Fe$_{2}$CoAsTe$_{5}$ (P-1, #2); DFT-HSE06; calculated band gap 0.00 eV